Simulation summary

Task: estimate the PBEsol result for corundum-type In2O3 (R-3c) (+3% shear strain between [1-100] and [0001]).
Answer: softest optical mode frequency at q = 0 (negative if unstable) 120.8 cm-1